First-principles data

When CdS$_{3}$SeZn$_{3}$ (R3m) is calculated with GGA-PBEsol (remark: without LO-TO splitting), the maximum zone-center phonon frequency (no LO-TO splitting) is 307 cm^-1. We ran WC on C$_{3}$NbTaTi (P-3m1) (P-3m1 configuration, 33% heteroatomic pairs) (remark: doubtful: it includes the strain energy of another functional's geometry) and found that its E − E(P3m1 ordering) is -0.052 meV/atom. When Bi$_{2}$GeS$_{2}$Te$_{2}$ (Imm2) is calculated with GGA-PBE, the ρ is 5.655 g cm⁻³, the mean nearest-neighbour distance is 2.709 Å, the a is 5.674 Å, the b-axis length is 6.056 Å, the c-axis length is 13.84 Å and the mean radius of the first coordination shell around the bismuth site is 2.994 Å. We ran rVV10 on TiIrSe4 (P2/m) and found that its atomic volume is 21.8 Å³/atom. We ran GGA-PBE on H$_{3}$NaOTa (P-1) and found that its ρ is 5.240 g cm⁻³, its mean nearest-neighbour distance is 1.953 Å, its a is 4.865 Å, its b-axis length is 5.117 Å, its c-axis length is 5.854 Å and its mean Ta-site bond distance (CN = 6) is 1.918 Å. We ran PET-OMat-S (machine-learned potential) on MnFeCo2 (I-4m2) (remark: not the ground state) and found that its K$_{0}$ is 127 GPa. When AlInN$_{2}$Ti$_{4}$ (P-6m2) (biaxial ε$_{∥}$ = +1.2%, (11-20) plane) is calculated with GGA-PBEsol, the atomic volume is 13.7 Å³/atom. When B$_{2}$C$_{3}$Cd$_{6}$O$_{3}$ (Pmm2) is calculated with optB86b-vdW, the electronic DOS in a window of about ±0.4 eV centered on the Fermi energy is 0.195 states/eV per atom.